[r2SCANh] Zn2Si2AsP3 (P222_1): net moment = 0.00 μB/atom
[r2SCAN+U] Sr4Sn3VO12 (P1) (remark: the magnetic order is undecided): net moment = 0.05 μB/atom
[r2SCAN+rVV10] ScSeI (P3m1): net moment = 0.00 μB/atom
[PBE] Ba3IrN3 (P6_3/m): net moment = 0.00 μB/atom
[r2SCAN] Nb5GaSn2 (I4/mcm): net moment = 0.00 μB/atom
[PBE] ScMgAg (P-62m): net moment = 0.00 μB/atom
[r2SCAN] Th2Rh3Si5 (Ibam) (remark: the magnetic order is undecided): net moment = 0.01 μB/atom
[PBEsol] monoclinic lithium indium chloride: net moment = 0.00 μB/atom